Simulation summary

According to r2SCAN+rVV10, the cesium silver thallium phosphide Cs2Ag3TlP2 [R-3m] has a magnetization M of 0.00 μB/atom.
According to DFT (r2SCAN), Na6LiSe3F [P63mc] has a mass density of 2.79 g cm⁻³, an E_hull (compound itself excluded from the hull) of 111 meV atom⁻¹ and an atomisation energy per atom of 3.00 eV per atom.
At the hybrid DFT (HSE06) level, uranium dioxide (UO2) [Cmce] shows a magnetization M of 0.00 μB/atom.
At the DFT (r2SCAN) level, the rhenium cobalt nitride Re2CoN [P-6m2] shows an atomic volume of 11.4 Å^3/atom.
According to DFT (r2SCAN), the palladium boride PdB [P63/mmc] has a mass density of 9.05 g cm⁻³, an E_hull (compound itself excluded from the hull) of 166 meV atom⁻¹, an atomisation energy per atom of 5.19 eV per atom and a density of states at the Fermi energy of 0.30 per eV per atom.
According to hybrid DFT (HSE06), YCuCl4 [Pc] has a calculated smallest direct gap of 4.34 eV.
At the r2SCAN+rVV10 level, HgIn2GeTe4 [I-42m] shows a magnetization M of 0.00 μB/atom.
At the DFT (r2SCAN) level, the zirconium molybdenum germanide Zr2Mo3Ge4 [P21/c] (no spin) shows a formation energy per atom of -0.49 eV per atom.
At the r2SCAN+U level, the calcium iron fluoride CaFeF6 [P21/c] shows an atomic volume of 14.7 Å^3/atom.
According to r2SCAN+rVV10, TlAg2CuTe2 [C2/m] has a mass density of 8.20 g cm⁻³, an E_hull (compound itself excluded from the hull) of 41 meV atom⁻¹ and an atomisation energy per atom of 3.09 eV per atom.
According to DFT (r2SCAN), Ce2Co2In intermetallic [P4/mbm] (no spin) has a formation energy per atom of -0.19 eV per atom.
According to DFT (r2SCAN), NiB7P9 [P3m1] has a mass density of 3.30 g cm⁻³, an atomisation energy per atom of 5.02 eV per atom and a density of states at the Fermi energy of 0.129 per eV per atom.
At the DFT (r2SCAN) level, NiMn(CN)2 [R-3m] shows a mass density of 3.84 g cm⁻³, an E_hull (compound itself excluded from the hull) of 358 meV atom⁻¹, an atomisation energy per atom of 5.30 eV per atom and a density of states at the Fermi energy of 0.28 per eV per atom.
Measurements on Bi2Se3 (R-3m) find a Young's modulus of 110.2 GPa (Se-deficient, Bi-rich, c-axis-oriented film on InP(111), nanoindentation). At the r2SCAN+rVV10 level, rhombohedral Bi2Se3 [R-3m] shows a modulus of rigidity (G) of 20 GPa and a Young's modulus of 51 GPa.
At the r2SCAN+rVV10 level, K3AuPb4 intermetallic [Pmmn] shows an atomic volume of 36.7 Å^3/atom.
According to DFT (r2SCAN), NaRuO3 [Im-3] has a formation energy per atom of -1.37 eV per atom.